Simulation summary

Task: estimate the MS1 result for CaH4O2BrCl (Imm2) (remark: doubtful).
Answer: directionally averaged hole effective mass (harmonic mean) 2.011 m_e

Task: estimate the BEEF-vdW result for GaMg2AgSe4 (I-42m) (remark: doubtful).
Answer: directionally averaged hole effective mass (harmonic mean) 0.493 m_e

Task: estimate the r2SCAN result for ordered Sn0.5Si0.5SSe (C2).
Answer: directionally averaged hole effective mass (harmonic mean) 0.795 m_e

Task: estimate the PBEsol result for Ga2Ba2O5 (Imma) (remark: doubtful).
Answer: directionally averaged hole effective mass (harmonic mean) 1.919 m_e

Task: estimate the r2SCAN result for LiBSnO4 (I-4) (remark: doubtful).
Answer: directionally averaged hole effective mass (harmonic mean) 2.668 m_e

Task: estimate the r²SCAN+D3(BJ) result for HfLi2Br6 (P-31m).
Answer: directionally averaged hole effective mass (harmonic mean) 1.054 m_e

Q: What does MGGAC give for LaMgNS (R3m) (remark: doubtful)?
A: The directionally averaged hole effective mass (harmonic mean) is 1.287 m_e.

Task: estimate the PBEsol+D3(BJ) result for CuSrP (F-43m).
Answer: directionally averaged hole effective mass (harmonic mean) 0.318 m_e

Q: What does vdW-DF3-opt1 give for Bi3SbSe2Te4 (R3m)?
A: The directionally averaged hole effective mass (harmonic mean) is 0.280 m_e.

Task: estimate the PBEsol result for MgCd3Te2S2 (Fmm2).
Answer: directionally averaged hole effective mass (harmonic mean) 0.254 m_e, G_VRH 14.79 GPa, Young's modulus E in the Hill approximation 40.25 GPa, maximum zone-centre vibrational frequency of the computational cell 317.4 cm⁻¹, alloy formation enthalpy from the I-42m parent compounds MgCd3Te4 and MgCd3S4 38.09 meV/atom and Poisson's ratio from the Hill-averaged bulk and shear moduli 0.360

Q: What does rSCAN give for ordered Ba0.25Sr0.75S (P4/mmm)?
A: The directionally averaged hole effective mass (harmonic mean) is 0.574 m_e.

Task: estimate the r²SCAN+D4 result for Cu2SiSe3 (Cmc21).
Answer: directionally averaged hole effective mass (harmonic mean) 0.649 m_e

Task: estimate the r²SCAN+D4 result for Rb2SeCl4IBr (I4mm).
Answer: directionally averaged hole effective mass (harmonic mean) 1.438 m_e

Task: estimate the optB86b-vdW result for HgGaAlTeS2Se (P1).
Answer: directionally averaged hole effective mass (harmonic mean) 0.346 m_e

Q: What does LMBJ give for TlSbTeO6 (P312)?
A: The directionally averaged hole effective mass (harmonic mean) is 1.022 m_e.

Q: What does WC give for ordered Cs0.5K0.5SbO2 (C2) (remark: doubtful)?
A: The directionally averaged hole effective mass (harmonic mean) is 3.572 m_e.